First-principles data

Crystal & Space group & Theory & Result \\
\hline
Ba$_2$SrCaPd & P4/mmm & DFT (r2SCAN) & quadrupole coupling size (Ca) 3.92 MHz; highest NQR line (Ca) 0.841 MHz; field gradient Vzz (Pd) -3.02 ×10²¹ V/m²; field gradient's asymmetry (Pd) 0.00; quadrupole coupling size (Pd) 48.2 MHz; highest NQR line (Pd) 14.5 MHz \\
K$_2$Na$_2$F$_5$ & C2/m & DFT (r2SCAN) & quadrupole coupling size (Na) 1.55 MHz; highest NQR line (Na) 0.791 MHz \\
CaMgGe$_2$S$_6$ & C2/c & DFT (r2SCAN) & quadrupole coupling size (Mg) 11.5 MHz; highest NQR line (Mg) 3.44 MHz; field gradient Vzz (Ge) -6.69 ×10²¹ V/m²; field gradient's asymmetry (Ge) 0.90; quadrupole coupling size (Ge) 31.7 MHz; highest NQR line (Ge) 4.92 MHz \\
InCrSn$_2$Cl$_8$ & P$\bar{1}$ & r2SCAN+U+rVV10 & quadrupole coupling size (Cr) 9.48 MHz; highest NQR line (Cr) 4.76 MHz; field gradient Vzz (Sn) -8.67 ×10²¹ V/m²; field gradient's asymmetry (Sn) 0.22 \\
Ba$_2$Cu$_2$IrO$_6$ & C2/m & r2SCAN+U & quadrupole coupling size (Cu) 70.0 MHz; highest NQR line (Cu) 35.0 MHz \\
BaMg2AgZn & I4mm & DFT (r2SCAN) & quadrupole coupling size (Mg) 0.667 MHz; highest NQR line (Mg) 0.189 MHz; field gradient Vzz (Ag) -6.56 ×10²¹ V/m²; field gradient's asymmetry (Ag) 0.00; field gradient Vzz (Zn) -2.22 ×10²¹ V/m²; field gradient's asymmetry (Zn) 0.00 \\
CaLaY & I4mm & DFT (r2SCAN) & quadrupole coupling size (La) 11.3 MHz; highest NQR line (La) 2.42 MHz; field gradient Vzz (Y) 2.28 ×10²¹ V/m²; field gradient's asymmetry (Y) 0.17 \\
Ti$_2$Pt$_2$Zn & P4/mbm & DFT (r2SCAN) & quadrupole coupling size (Zn) 12.8 MHz; highest NQR line (Zn) 3.83 MHz \\
Na3MoO4Cl & P4/nmm & DFT (r2SCAN) & quadrupole coupling size (O) 1.07 MHz; highest NQR line (O) 0.299 MHz; field gradient Vzz (Cl) -1.90 ×10²¹ V/m²; field gradient's asymmetry (Cl) 0.00; quadrupole coupling size (Cl) 3.74 MHz; highest NQR line (Cl) 1.87 MHz \\
SrMnNiP$_2$ & I$\bar{4}$m2 & DFT (r2SCAN) & quadrupole coupling size (Mn) 28.5 MHz; highest NQR line (Mn) 8.56 MHz; field gradient Vzz (Ni) 2.09 ×10²¹ V/m²; field gradient's asymmetry (Ni) 0.00; quadrupole coupling size (Ni) 8.20 MHz; highest NQR line (Ni) 4.10 MHz \\
Nd$_2$Ni$_2$In & P4/mbm & DFT (r2SCAN) & quadrupole coupling size (In) 126 MHz; highest NQR line (In) 21.1 MHz \\
CaGeWO6 & P-31c & DFT (r2SCAN) & quadrupole coupling size (O) 2.49 MHz; highest NQR line (O) 0.698 MHz \\